| compound | space group | method | remark | result |
|---|---|---|---|---|
| Ge$_{3}$MoSiV | Cm | PBEsol | - | electronic DOS in a window of about ±0.4 eV centered on the Fermi energy 0.366 states/eV per atom; Hill shear modulus 136.0 GPa; isotropic Young's modulus in the Voigt–Reuss–Hill (VRH) scheme 322.8 GPa; highest zone-center phonon frequency of the computed cell 339.8 1/cm; mixing enthalpy with respect to C2/m VMoSi$_{4}$ and C2/m VMoGe$_{4}$ 16.71 meV atom⁻¹; Poisson's ratio ν$_{H}$ in the Hill approximation 0.187 |
| CaCdGa$_{3}$ | F222 | LDA | - | electronic DOS in a window of about ±0.4 eV centered on the Fermi energy 0.251 states/eV per atom |
| P-AlCTi$_{3}$ | - | LDA | - | electronic DOS in a window of about ±0.4 eV centered on the Fermi energy 0.633 states/eV per atom |
| B$_{3}$NiPt$_{2}$ | C2/m | r2SCAN+rVV10 | - | electronic DOS in a window of about ±0.4 eV centered on the Fermi energy 0.244 states/eV per atom; mixing enthalpy with respect to R-3m PtB and R-3m NiB -7.621 meV atom⁻¹ |
| Ag$_{4}$Cu | Fmmm | PBEsol | - | electronic DOS in a window of about ±0.4 eV centered on the Fermi energy 0.266 states/eV per atom |
| Ag$_{2}$AuCaY$_{2}$ | I4mm | HSE06 | - | electronic DOS in a window of about ±0.4 eV centered on the Fermi energy 0.548 states/eV per atom |
| Bi$_{3}$Cs$_{4}$N$_{4}$Sb | Cm | PBEsol | doubtful: the cell isn't fully relaxed | electronic DOS in a window of about ±0.4 eV centered on the Fermi energy 0.632 states/eV per atom; Hill shear modulus 5.44 GPa; isotropic Young's modulus in the Voigt–Reuss–Hill (VRH) scheme 13.99 GPa; highest zone-center phonon frequency of the computed cell 1981 1/cm; mixing enthalpy with respect to C2/m CsBiN and C2/m CsSbN -0.055 meV atom⁻¹; Poisson's ratio ν$_{H}$ in the Hill approximation 0.286 |
| CGeSn$_{10}$ | P3m1 | rVV10 | - | electronic DOS in a window of about ±0.4 eV centered on the Fermi energy 0.230 states/eV per atom |
| Ag$_{2}$Cu$_{3}$ | C2/m | HSE06 | - | electronic DOS in a window of about ±0.4 eV centered on the Fermi energy 0.236 states/eV per atom |
| Au$_{8}$HfScZn$_{2}$ | P-1 | HSE03 | - | electronic DOS in a window of about ±0.4 eV centered on the Fermi energy 0.299 states/eV per atom; mixing enthalpy with respect to C2/m HfAu$_{4}$Zn and C2/m ScAu$_{4}$Zn -3.408 meV atom⁻¹ |
| Au$_{4}$LaSr | Cmmm | HSE06 | doubtful: the cells may differ in a second way, such as a distortion that only some of them made, so their differences needn't come from the stated change | electronic DOS in a window of about ±0.4 eV centered on the Fermi energy 0.476 states/eV per atom |
| Ni2SnPb7 | C2 | r2SCAN | - | electronic DOS in a window of about ±0.4 eV centered on the Fermi energy 0.550 states/eV per atom; highest zone-center phonon frequency of the computed cell 168.1 1/cm |
| CrPt$_{10}$W | I4/mmm | HSE06 | - | electronic DOS in a window of about ±0.4 eV centered on the Fermi energy 0.625 states/eV per atom; degree of spin polarisation around E$_{F}$ -28.11 %; highest spin magnetic moment among all atomic sites 2.938 μB |
| BaGePRh$_{2}$ | Fmm2 | r2SCAN | - | electronic DOS in a window of about ±0.4 eV centered on the Fermi energy 0.433 states/eV per atom |
| Al$_{2}$Pt$_{9}$Sn | P-3m1 | HISS | - | electronic DOS in a window of about ±0.4 eV centered on the Fermi energy 0.403 states/eV per atom |
| CoGa$_{4}$Ge$_{4}$Ni$_{3}$ | I-42m | PBEsol | - | electronic DOS in a window of about ±0.4 eV centered on the Fermi energy 0.493 states/eV per atom |